Computed values

With r²SCAN+rVV10, we obtain for Pbcn AlTaO4(010) on I4/mmm Ca4As2O(001) a work of separation of 1.81 J m⁻², a shortest interfacial contact distance of 2.35 Å and an interface dipole (ID) of 0.782 eV.

With r²SCAN+rVV10, we obtain for Ba$_{2}$ZnO$_{3}$(001) [C2/c] with a TaO$_{2}$(100) [P4$_{2}$/mnm] overlayer, fit 2 (remark: this method failed a lab check: work of separation) a work of separation of 1.81 J m⁻².

Calculations on Cu$_{2}$CdSiTe$_{4}$(001) [I-42m] with a PbTiO$_{3}$(210) [P4mm] overlayer with r²SCAN+rVV10 yield a work of separation of 0.801 J m⁻², a shortest interfacial contact distance of 1.87 Å and an interface dipole (ID) of -0.0869 eV.

Calculations on RbYS$_{2}$(0001) [R-3m] with a BeTe(111)B [F-43m] overlayer with r²SCAN+rVV10 yield a work of separation of 0.815 J m⁻², a shortest interfacial contact distance of 1.92 Å and an interface dipole (ID) of 5.41 eV.

Calculations on Im-3m Na(100) on P63/mmc Na3P(0001) with r²SCAN+rVV10 with HSE06 band edges (remark: this method failed a lab check: a barrier's change between two metals on one substrate) yield an n-SBH of -0.166 eV and a p-SBH of 1.32 eV.

Calculations on SiO$_{2}$(100) [P4$_{1}$2$_{1}$2] with a GeO$_{2}$(10-11) [P3$_{1}$21] overlayer with r²SCAN+rVV10 yield a shortest interfacial contact distance of 1.61 Å.

Calculations on P-6m2 InSe(0001) on F-43m InP(111)B with r²SCAN+rVV10 yield a work of separation of 0.351 J m⁻², a shortest interfacial contact distance of 2.68 Å and an interface dipole (ID) of -0.156 eV.

Calculations on Mo$_{2}$C(010) [Pbcn] with a Nb$_{5}$Ge$_{3}$(110) [I4/mcm] overlayer with r²SCAN+rVV10 yield a work of separation of 4.90 J m⁻², a shortest interfacial contact distance of 2.11 Å and a contact potential difference Φ(Nb$_{5}$Ge$_{3}$) − Φ(Mo$_{2}$C) of -0.530 eV.

Calculations on ZrO$_{2}$(100) [P4$_{2}$/nmc]/GaSb(110) [F-43m] with r²SCAN+rVV10 with HSE06 band edges yield a valence band lineup (ZrO$_{2}$ measured from GaSb) of -3.95 eV and a conduction band lineup (ZrO$_{2}$ measured from GaSb) of 1.13 eV.

With r²SCAN+rVV10 with HSE06 band edges, we obtain for P-3m1 La2O3(0001) on P-3m1 Sm2O2S(0001) (remark: 4f levels left out) a valence band lineup (La$_{2}$O$_{3}$ measured from Sm$_{2}$O$_{2}$S) of -1.04 eV and a conduction band lineup (La$_{2}$O$_{3}$ measured from Sm$_{2}$O$_{2}$S) of 0.298 eV.

With r²SCAN+rVV10 with HSE06 band edges, we obtain for PtSe$_{2}$/CdPSe$_{3}$ bilayer (remark: this method failed a lab check: barrier for holes) a valence band lineup (CdPSe$_{3}$ measured from PtSe$_{2}$) of -0.425 eV.

Calculations on the Pd(001)–ZnTiO$_{3}$(10−14) interface with r²SCAN+rVV10 with HSE06 band edges yield an n-SBH of 2.01 eV.

With r²SCAN+rVV10 with HSE06 band edges, we obtain for Ba$_{3}$MgNb$_{2}$O$_{9}$(10-12) [P-3m1]/CdGeAs$_{2}$(101) [I-42d] a valence band lineup (Ba$_{3}$MgNb$_{2}$O$_{9}$ measured from CdGeAs$_{2}$) of -2.52 eV and a conduction band lineup (Ba$_{3}$MgNb$_{2}$O$_{9}$ measured from CdGeAs$_{2}$) of 1.28 eV.

Calculations on BaTiO$_{3}$(100) [Amm2] with a BaZrN$_{2}$(001) [P4/nmm] overlayer, fit 3 with r²SCAN+rVV10 yield a work of separation of 1.05 J m⁻², a shortest interfacial contact distance of 1.85 Å and an interface dipole (ID) of -2.37 eV.

Calculations on Sc$_{2}$CrC$_{3}$ in Pbam with r2SCAN meta-GGA yield a shear modulus of 129 GPa and a Young's modulus (Y) of 311 GPa.

Calculations on ScN(100) [Fm-3m]/SnO$_{2}$(100) [P4$_{2}$/mnm] with r²SCAN+rVV10 with HSE06 band edges yield a valence band lineup (ScN measured from SnO$_{2}$) of 2.58 eV and a conduction band lineup (ScN measured from SnO$_{2}$) of 0.646 eV.

Calculations on PbTiO$_{3}$(100) [P4mm] with a RuB$_{2}$(110) [Pmmn] overlayer with r²SCAN+rVV10 yield a shortest interfacial contact distance of 1.40 Å and an interface dipole (ID) of 1.51 eV.

Calculations on HfH$_{2}$(101) [I4/mmm] with a Sb$_{2}$Te(0001) [P-3m1] overlayer with r²SCAN+rVV10 yield a work of separation of 0.889 J m⁻², a shortest interfacial contact distance of 2.46 Å and a contact potential difference Φ(Sb$_{2}$Te) − Φ(HfH$_{2}$) of 0.721 eV.

With r²SCAN+rVV10 with HSE06 band edges, we obtain for GeSe/In2Se3-tet bilayer a conduction band lineup (GeSe measured from In$_{2}$Se$_{3}$-tet) of 0.825 eV.

Calculations on Sc6Co2Si in P-62m with r2SCAN meta-GGA yield a crystal density of 3.92 g cm⁻³, a formation energy with respect to competing phases of 163 meV/atom, a cohesive energy of the solid of 4.46 eV atom⁻¹ and a DOS at the Fermi level of 0.79 per eV per atom.

Calculations on Zr$_{3}$N$_{2}$ in R-3c with r2SCAN meta-GGA yield a shear modulus of 122 GPa and a Young's modulus (Y) of 306 GPa.

With r²SCAN+rVV10 with HSE06 band edges, we obtain for an IrO$_{2}$(101) [P4$_{2}$/mnm]/MgF$_{2}$(101) [P4$_{2}$/mnm] Schottky contact, fit 2 (remark: this method failed a lab check: a barrier's change between two metals on one substrate) an n-SBH of 4.15 eV and a p-SBH of 5.48 eV.

With r²SCAN+rVV10, we obtain for SrCO$_{3}$(101) [Pnma] with an YZn(110) [Pm-3m] overlayer (remark: this method failed a lab check: work of separation) a work of separation of 0.797 J m⁻².

With r²SCAN+rVV10, we obtain for CuCrO$_{2}$(1-102) [R-3m] with a Co(0001) [P6$_{3}$/mmc] overlayer (remark: this method failed a lab check: work of separation) a work of separation of 1.78 J m⁻².